DFT results

Task: estimate the transition-state theory on rev-vdW-DF2//r²SCAN+rVV10 (no better than guessing on published processes) result for the initial uptake of tricarbonyl(1,3-cyclohexadiene)ruthenium after the inhibitor butanal (100 Pa; a full layer wherever it stays) on uncovered Ru(0001) compared with a SiOCH surrogate, methylated amorphous SiO$_2$ carrying 2.8 Si-bound CH$_3$ and 1.4 OH per nm² (precursor supplied at 10 Pa) (remark: this method missed its lab check on sticking probabilities; first steps on ideal surfaces, not a film's selectivity; one patch of a glass that a learned potential made; the limits are for a further step that takes 1 s or no time; the slab may have a lower form; this approach missed its lab check on selectivity; uptake on Ru(0001) may be too high).
Answer: lower limit of log10 of the uptake rate on Ru(0001) over that on SiOCH (150 °C) -0.4, lower limit of log10 of the uptake rate on Ru(0001) over that on SiOCH (250 °C) -0.6, lower limit of log10 of the uptake rate on Ru(0001) over that on SiOCH (350 °C) -0.7, upper limit of log10 of the uptake rate on Ru(0001) over that on SiOCH (150 °C) 2.0, upper limit of log10 of the uptake rate on Ru(0001) over that on SiOCH (250 °C) 1.2 and upper limit of log10 of the uptake rate on Ru(0001) over that on SiOCH (350 °C) 0.6